formula & space group & case & theory & remark & result \\
\hline
a-Ga-Zn-O (cation ratio Ga:Zn = 1:1) & - & O atom (bonded to 1 Ga and 2 Zn at 1.81 to 2.00 Å), quenched, defect-free, sample ID 6 & HSE06 on r²SCAN geometries & such values missed their lab check; a learned potential made the glass & oxygen-17 quadrupolar coupling C_Q -2.80 MHz \\
monoclinic (P21/c) Hf0.25Zr0.75O2 with Mg on 3.12% of the cation sites and compensating vacancies on 1.56% of the O sites & - & stress-free, one quasi-random Zr24Hf7MgO63 cell & r²SCAN+rVV10 & not checked against measurements & pseudocubic short-axis length 5.128 Å; intermediate pseudocubic lattice parameter 5.206 Å; largest pseudocubic lattice parameter 5.291 Å \\
a-In-Ga-O (cation ratio In:Ga = 1:1) & - & O atom (bonded to 3 In; 2.99 Å from the defect) at interstitial H (charge +1; as a hydroxyl; nearest metals In at 2.5 Å, Ga at 2.7 Å, In at 2.7 Å, In at 2.8 Å and Ga at 2.9 Å) & LAK on r²SCAN geometries & such values missed their lab check; a learned potential made the glass & oxygen-17 quadrupolar coupling C_Q 4.03 MHz \\
AlN & P6_3mc, no. 186 & primary Al recoil, wurtzite, coordinated by 4 N, 192-atom supercell at 0 K, recoil direction about 3° from [000-1] and 69° from the direction to a bonded neighbor, impact parameter 0.2 Å with the N atom 3.1 Å ahead & r²SCAN molecular dynamics & - & peak kinetic energy of any non-PKA atom (11.9 eV recoil) 1.6 eV; peak kinetic energy of any non-PKA atom (14.3 eV recoil) 2.4 eV; peak kinetic energy of any non-PKA atom (17.2 eV recoil) 3.3 eV; peak kinetic energy of any non-PKA atom (20.6 eV recoil) 4.7 eV; peak kinetic energy of any non-PKA atom (24.8 eV recoil) 6.5 eV; peak kinetic energy of any non-PKA atom (29.7 eV recoil) 8.7 eV \\
pristine GaP(110) & - & etch step *GaBr2 + Br2(g) → *GaBr2-Br + Br (on 1 P), where Br is shared with Ga (Br2 splitting its Br-Br bond; once the site has reacted with 2 Br2), in-plane cell area of 1.25 nm² & rev-vdW-DF2//r²SCAN+rVV10 & not checked against measurements & ΔE_ads prior to reaction (< 0 when bound) -0.92 eV; E_rxn (product minus isolated reactants) -2.65 eV \\
WC & P-6m2, no. 187 & vacancy-mediated tantalum diffusion, on the W sublattice, in a pair with one W vacancy & RPBE on r²SCAN geometries & the same calculation in r2SCAN missed its lab check & diffusion activation energy at constant vacancy concentration 3.58 eV \\
reaction 2 NiCp(NO)(g) + 15/2 Al(CH3)2Cl(g) → Ni2Al3(s) + 2 AlCp(g) + 5/2 AlCl3(g) + 2 CO(g) + 3 H2(g) + N2(g) + 13 CH3(g) & - & - & rev-vdW-DF2 & this method missed its lab check, putting depositions too far uphill & reaction energy from total electronic energies 22.51 eV; Gibbs free energy change at 200 °C for gaseous reactants and products each at 1 bar 12.41 eV; Gibbs free energy change at 300 °C for gaseous reactants and products each at 1 bar 10.69 eV; Gibbs free energy change at 400 °C for gaseous reactants and products each at 1 bar 8.97 eV \\
Ni adatom on Ni/Si-terminated δ-Ni2Si(101) & - & most stable termination, unreconstructed & PBEsol & not checked against measurements; uses lower magnetic states in which it wasn't relaxed & effective formation energy E_f,eff at T = 300 °C, referenced to the stoichiometric bulk 0.64 eV \\
alpha-quartz SiO2 & P3_221, no. 154 & substitutional zirconium on the silicon site paired with substitutional boron on the silicon site, energetically preferred configuration in each charge state & DD-r²SCAN & the supercell may bias an open shell's anisotropy; not checked against measurements & strain derivative of the formation energy in charge state 0 under tensile biaxial strain in the (001) plane -31 meV/%; strain derivative of the defect formation energy for uniaxial stress along [100] (tensile strain positive), charge state 0, minimum over defect orientations -48 meV/%; strain sensitivity of the defect formation energy under [100] uniaxial tensile stress, signed maximum over orientations (q = 0) 45 meV/% \\
wurtzite BeO & P63mc & vacancy of O, net spin 0 μB at charge -2 and 1 μB at charge -3 & DD-r²SCAN & one charge is never the lowest (negative U) & configuration-coordinate difference ΔQ between the q = -2 and q = -3 equilibrium geometries 2.62 amu^½ Å; ΔR_max between charge states -2 and -3 0.63 Å \\
H interstitial defect in amorphous SnO2 & - & - & HSE06 & a learned potential made the glass; the activation energy is too high, to judge by measurements on In-Ga-Zn oxides & standard deviation across samples of the long-range diffusion barrier starting from the lowest-energy site, charge +1 0.19 eV \\
P substituting for Si at the coincidence NiSi2–α-quartz interface (Si-terminated NiSi2(111), O-terminated SiO2(0001)) & - & substitutional solute on the Si sublattice at 2.0 Å from the interfacial plane, 0.88 nm² per solute, 7:4 supercell matching, rotation 19.1°, in-plane strain in SiO2 of 2.4% and 2.4% & r²SCAN & not checked against measurements; an idealized interface, with no sites tried inside the SiO2; the partner has distorted & solute binding energy relative to a substitutional site in bulk NiSi2, negative if bound -0.80 eV \\
the reaction PH3* → PH2* + H* on Rh(100) & - & - & harmonic transition-state theory on optB88-vdW//rev-vdW-DF2 & the same calculation in rev-vdW-DF2 missed its lab check on barriers; the saddle is mainly another motion than the bond's breaking & log10 of the forward rate constant in s⁻¹ at 200 °C 11.8; log10 of the forward rate constant in s⁻¹ at 300 °C 11.9; log10 of the forward rate constant in s⁻¹ at 400 °C 11.9; lg(k_rev/s⁻¹) at 300 °C, site-normalised, unit coverages 4.9; common logarithm of the reaction probability per molecule striking the surface from the gas at 300 °C 0.0 \\
GaN & - & gallium vacancy paired with substitutional manganese on the gallium site, charge -2, spin 3/2, about Cs symmetry, nucleus: Ga with 4 N at 1.94 to 1.95 Å, 3.2 Å from the atom with the most spin, mean of 2 alike, the higher in isotropic coupling's size of 2 such & PBEsol on HSE06 geometries & may be spin-contaminated; the isotropic part lacks core polarization & Fermi contact term for ⁶⁹Ga 22.5 MHz; anisotropic part (A∥ − a_iso)/2 of the ⁶⁹Ga hyperfine interaction 1.61 MHz \\
AlH(Me-amd) adsorbed on Al/Cu-terminated η2-CuAl(001) (axes b < c < a) & - & Me-amd: N,N'-dimethylacetamidinate & r²SCAN+rVV10//rev-vdW-DF2 & the same calculation in rev-vdW-DF2 missed its lab check & E_f (vs. Al(s), CH4(g), NH3(g), H2(g)) 2.28 eV \\
a bilayer of GaSe-type In2SSe (S-In-In-Se from the bottom) on GaSe-type In2SSe (Se-In-In-S from the bottom) midway between AbbA BccB and AbbA CaaC stacking & - & sites lettered from the bottom, anions in capitals & optB86b-vdW & not checked against measurements; sensitive to the choice of valence shells & stacking energy relative to AbbA BccB 23.14 meV per unit cell; interlayer separation measured between the facing planes of atoms 3.047 Å \\
GaSb & - & substitutional copper on the gallium site, net charge -2 e & r²SCAN & - & diagonal element of the isotropic on-site force-constant matrix of Cu 6.2 eV/Å² \\
clean Mo(110) & - & band of the symmetric Si-C stretch of CH3 bonded to Mo and Si (one mode per cell) at the reacting site before the step F* + SiMe3* → SiMe3F (earlier: SiMe3F dissociates at its bond to F), simulation cell of 1.1 nm² & PBEsol & not checked against measurements & integrated IR absorption intensity per cell, polarised along the surface normal 2.8 km/mol \\
oxygen vacancy in amorphous In–Si–O (In:Si = 14:1) & - & mean over sites, E_F = E_CBM, vs. ½O2 & HISS & a learned potential made the glass; not checked against measurements & defect formation energy, q = +2 3.01 eV \\
amorphous InGaZnO4 of low density (5.24 g/cm³) & - & O atom (neighbours Zn at 1.95 Å (which has 4 O), Zn at 1.96 Å (3 O), Zn at 2.05 Å (3 O), In at 2.13 Å (5 O); 3.35 Å from the defect) at an O vacancy (charge 0; the missing O was bonded to 1 In and 2 Zn; nearest metals Zn at 1.6 Å, In at 1.8 Å, Zn at 2.1 Å, Zn at 3.8 Å and In at 4.0 Å), 1 eV broadening, energy scale calibrated to ZnO's measured peak & r²SCAN with half a core hole & not checked against measurements; a learned potential made the glass & O K-edge XAS peak cross-section (1st of 4 peaks) 1.05 Mb; oxygen K-edge photoabsorption cross section at peak 2 of 4 0.78 Mb; maximum cross-section of the 3rd of 4 peaks in the O K-edge absorption spectrum 0.84 Mb; absolute height of the 4th of 4 oxygen K-edge XAS peaks 0.59 Mb \\
m-HfO2 & - & substitutional calcium on the hafnium site paired with substitutional carbon on the oxygen site, charge -1, spin 1/2, on the O site with 3 Hf at a mean 2.08 Å, about C1 symmetry, nucleus: Hf with 7 O at 2.04 to 2.23 Å, 3.11 Å from the atom with the most spin & r²SCAN on HSE06 geometries & - & net unpaired spin inside the atomic Voronoi polyhedron 0.011 electrons \\
an O vacancy near the interface of HfSiO4 on Si(001) & - & 0.8 Å into the amorphous HfSiO4 from interface 1, the upper (001) face of Si against HfSiO4, at a site bonded to 2 Si & HSE06 & one site in one model; shallow levels aren't counted; a nearby site is lower; a lower state of another sort isn't counted & charge state stable for all Fermi levels in the Si band gap 0.00 e \\
amorphous Ga2O3 (a-Ga2O3) & - & O atom (bonded to 3 Ga; 3.02 Å from the defect) at an O vacancy holding one H (charge +1; as H on metal; the missing O was bonded to 3 Ga; nearest metals Ga at 1.9 Å, Ga at 2.0 Å, Ga at 2.4 Å, Ga at 2.8 Å and Ga at 3.6 Å) & HSE06 on r²SCAN geometries & such values missed their lab check; a learned potential made the glass & oxygen-17 quadrupolar coupling C_Q 5.06 MHz \\
bare (10-10)-oriented β-Si3N4 surface & - & N atom (bonded to 2 C and Hf; one of 2 alike) of intact adsorbed Hf(NMe2)4, coverage 0.76 × 10¹⁴ cm⁻² & PBEsol ΔSCF on r²SCAN+rVV10 geometries & its lab check passed, but had no case like this; at best metastable, as a reacted form is lower; a bond of the surface opens & N 1s BE (vs. E_vac of the adsorbate-free surface, one-point calibration to experiment) 404.67 eV; N 1s relative binding energy (substrate line set to zero) 1.01 eV \\